Simulation summary

Ti$_6$GeSi$_2$ (space group P$\bar{6}$2m); r²SCAN; reflectance at a wavelength of 450 nm 46 %; reflectance at a wavelength of 550 nm 44 %; reflectance at a wavelength of 633 nm 59 %; reflectance at a wavelength of 650 nm 61 %
Mg$_4$SnBi (space group C2/c); r²SCAN; reflectance at a wavelength of 450 nm 61 %; reflectance at a wavelength of 550 nm 60 %; reflectance at a wavelength of 633 nm 52 %; reflectance at a wavelength of 650 nm 51 %
Ta$_4$In (space group C2/m); r²SCAN; reflectance at a wavelength of 450 nm 52 %; reflectance at a wavelength of 550 nm 54 %; reflectance at a wavelength of 633 nm 55 %; reflectance at a wavelength of 650 nm 56 %
SrPd$_5$Sb$_2$ (space group Immm); r²SCAN; reflectance at a wavelength of 450 nm 44 %; reflectance at a wavelength of 550 nm 53 %; reflectance at a wavelength of 633 nm 54 %; reflectance at a wavelength of 650 nm 54 %
CoSi$_4$ (space group I4/mmm); r²SCAN; reflectance at a wavelength of 450 nm 48 %; reflectance at a wavelength of 550 nm 52 %; reflectance at a wavelength of 633 nm 57 %; reflectance at a wavelength of 650 nm 58 %
Zr$_6$PdAl (space group I4/mmm); r²SCAN; reflectance at a wavelength of 450 nm 51 %; reflectance at a wavelength of 550 nm 62 %; reflectance at a wavelength of 633 nm 61 %; reflectance at a wavelength of 650 nm 61 %
Sr2MgPd3Ga4 (space group P-4m2); r²SCAN; reflectance at a wavelength of 450 nm 60 %; reflectance at a wavelength of 550 nm 70 %; reflectance at a wavelength of 633 nm 74 %; reflectance at a wavelength of 650 nm 74 %
SrY$_2$Pd$_3$ (space group P4/mmm); r²SCAN; reflectance at a wavelength of 450 nm 37 %; reflectance at a wavelength of 550 nm 51 %; reflectance at a wavelength of 633 nm 61 %; reflectance at a wavelength of 650 nm 62 %